{"formula": "clean ruthenium (0001) surface", "case": "reaction Hf(NMe2)4 → Hf(NMe2)3* + NMe2* (Hf(NMe2)4 = tetrakis(dimethylamido)hafnium) at a full inhibitor layer of butanethiol (bound by BuSH → C4H9S* + ½ H2; 5.7 per nm²), less one molecule per cell,, 1.57 nm² cell, gas at 10 Pa", "xc": "transition-state theory on r2SCAN+rVV10", "remark": "not checked against measurements; from a constrained structure, not a true saddle; the final products' energy is unknown; with estimated vibrations", "log10 of the net rate per site in s⁻¹, ignoring competing reactions (150 °C)": -59.3, "log10 of the net rate per site in s⁻¹, ignoring competing reactions (250 °C)": -49.3, "log10 of the net rate per site in s⁻¹, ignoring competing reactions (350 °C)": -42.4}
{"formula": "clean tungsten (110) surface", "case": "reaction Hf(OiPr)4 → Hf(OiPr)3* + OiPr* (Hf(OiPr)4 = tetraisopropoxohafnium) at a full inhibitor layer of bis(dimethylamino)dimethylsilane (bound by SiMe2(NMe2)2 → SiC4H12N* + C2H6N*; 1.3 per nm²), less one molecule per cell,, 1.48 nm² cell, gas at 10 Pa", "xc": "transition-state theory on rev-vdW-DF2//r2SCAN+rVV10", "remark": "not checked against measurements; the product can fall back, so it assumes a further step that takes 1 s; with estimated vibrations", "log10 of the net rate per site in s⁻¹, ignoring competing reactions (150 °C)": -3.6, "log10 of the net rate per site in s⁻¹, ignoring competing reactions (250 °C)": -2.9, "log10 of the net rate per site in s⁻¹, ignoring competing reactions (350 °C)": -2.5}
{"formula": "a-Si3N4 with 4.3 NH2/nm² and 4.3 NH/nm²", "case": "reaction CHO2* + H2O → HCOOH + OH* at a full inhibitor layer of HCOOH (bound by HCOOH + NH2* → CHO2* + NH3; 4.3 per nm²), 1.16 nm² cell, gas at 10 Pa", "xc": "transition-state theory on ωB97M-V//r2SCAN+rVV10", "remark": "r2SCAN+rVV10 missed its lab check on layers' densities and losses; its edge-sharing tetrahedra may be unusually reactive; one patch of a glass that a learned potential made; the loss may only thin the layer; the slab has a lower form", "log10 of the net rate per site in s⁻¹, ignoring competing reactions (150 °C)": -4.4, "log10 of the net rate per site in s⁻¹, ignoring competing reactions (250 °C)": -3.6, "log10 of the net rate per site in s⁻¹, ignoring competing reactions (350 °C)": -3.0, "log10 of the net rate per site in s⁻¹, ignoring competing reactions (450 °C)": -2.6}
{"formula": "amorphous HfO2 with 6.7 OH/nm²", "case": "reaction O-[C4H12NSi]* + HfCp(NMe2)3 → O-Hf(C5H5)(NMe2)2* + [C4H12NSi]NMe2 (HfCp(NMe2)3 = (cyclopentadienyl)tris(dimethylamido)hafnium) at a full inhibitor layer of bis(dimethylamino)dimethylsilane (bound by SiMe2(NMe2)2 + H* → SiC4H12N* + C2H7N; 1.7 per nm²), less one molecule per cell,, 1.19 nm² cell, gas at 10 Pa", "xc": "transition-state theory on HSE06-D3(BJ)//r2SCAN+rVV10", "remark": "not checked against measurements; from a constrained structure, not a true saddle; one patch of a glass that a learned potential made; with estimated vibrations", "log10 of the net rate per site in s⁻¹, ignoring competing reactions (150 °C)": -18.5, "log10 of the net rate per site in s⁻¹, ignoring competing reactions (250 °C)": -13.6, "log10 of the net rate per site in s⁻¹, ignoring competing reactions (350 °C)": -12.2}